DFT results

Li2PbS2Se in Cmc21 by PBEsol -> energy of formation -0.69 eV per atom
LaCoC in P42/mmc, H_{i}[0], 24-atom cell by r2SCAN+rVV10 -> density of states within about 0.4 eV of the Fermi level 0.590 states/eV per atom
Pt6Ir4AlCo in Amm2 by N12 (remark: not the ground state) -> calculated band gap 0.00 eV
Co2HfSi2 in I4/mmm by LDA -> density of states within about 0.4 eV of the Fermi level 0.570 states/eV per atom
Sc5Ru4Rh in P4/mmm, (110) surface, 4.5 Å film by r2SCAN+SOC -> work function 3.57 eV
CsPo in P63/mmc by r2SCAN -> calculated band gap 0.00 eV
HfSn2GeO8(0 1 0) slab in Cmmm, 10.0 Å film by r2SCAN -> ionization potential 7.44 eV
MgTl2SiTe2Se2 in C2 by r2SCAN -> mean electron mass 0.34 electron masses